Simulation summary

gaseous Pt(C2H4)(CO)3, name: tricarbonyl(ethylene)platinum
functional: ωB97X-D3(BJ)
Pt Hirshfeld charge: 0.18 e
q_Hirshfeld(C2H4): -0.02 e
lowest CO ligand charge (Hirshfeld): -0.06 e
max. signed Hirshfeld charge on one CO ligand: -0.05 e

monoclinic ZnGaInO4 in P2/m, No. 10, Hg-on-Ga substitution, ordered cation arrangement, net magnetization 1 μB (q = 0), 0 μB (q = -1)
functional: DD-r²SCAN
remark: from an extrapolated curve; such barriers missed their lab check, and real ones can be far lower
ΔE_b for hole capture, q = -1 (classical, from potential energy curves along the configuration coordinate): 0.28 eV